Task: estimate the r²SCAN+rVV10 result for La4CN (P2/m).
Answer: bulk modulus B 41 GPa

Q: What does r²SCAN+rVV10 give for Sn2BiSb2 (R-3m)?
A: The bulk modulus B is 56 GPa.

Q: What does r²SCAN+rVV10 give for La3GaSb (P2_1/m)?
A: The bulk modulus B is 49 GPa.

Q: What does r²SCAN give for MoFePt6 (P4/mmm)?
A: The bulk modulus B is 260 GPa.

Task: estimate the r²SCAN result for La2PdCu4Ga3 (P-4m2).
Answer: bulk modulus B 96 GPa

Q: What does r²SCAN+rVV10 give for Eu2GeSe4 (P21)?
A: The bulk modulus B is 36 GPa.

Task: estimate the r²SCAN result for Sr3Au2In4 (C2/m).
Answer: bulk modulus B 46 GPa

Q: What does r²SCAN give for YAgSe2 (P2_12_12_1)?
A: The bulk modulus B is 57 GPa.

Task: estimate the r²SCAN result for LaMn6GaGe5 (Amm2).
Answer: bulk modulus B 74 GPa

Q: What does r²SCAN give for sodium orthothiostannate (P-42_1c)?
A: The bulk modulus B is 26 GPa.

Task: estimate the r²SCAN result for LuAM (LuAM).
Answer: bulk modulus B 151 GPa

Q: What does r²SCAN+U give for CuNiCrO4 (Imma)?
A: The bulk modulus B is 190 GPa.

Q: What does r²SCAN+U give for Mg14ZnMnO16 (P4/mmm)?
A: The bulk modulus B is 167 GPa.

Q: What does r²SCAN give for CaZr2Rh3 (P4/mmm)?
A: The bulk modulus B is 114 GPa.

Q: What does r²SCAN give for Nb6Ir7Al16 (Fm-3m)?
A: The bulk modulus B is 189 GPa.

Task: estimate the r²SCAN result for scandium sesquiselenide (Immm).
Answer: bulk modulus B 52 GPa

Task: estimate the r²SCAN result for CrPd6Te2 (I4mm).
Answer: bulk modulus B 108 GPa

Task: estimate the r²SCAN result for HfZr3Rh4 (P4/mmm).
Answer: bulk modulus B 178 GPa

Q: What does r²SCAN give for HfZr6Zn2 (P-1)?
A: The bulk modulus B is 95 GPa.

Q: What does r²SCAN give for Mg8B5N10I (Imma)?
A: The bulk modulus B is 81 GPa.

Q: What does r²SCAN give for Y4CoRh (C2/c)?
A: The bulk modulus B is 57 GPa.

Task: estimate the r²SCAN result for TaPdZn2 (P4/mmm).
Answer: bulk modulus B 165 GPa

Q: What does r²SCAN+rVV10 give for Mn3CrS8 (R-3m)?
A: The bulk modulus B is 36 GPa.

Q: What does r²SCAN give for MgIn (Pmma)?
A: The bulk modulus B is 46 GPa.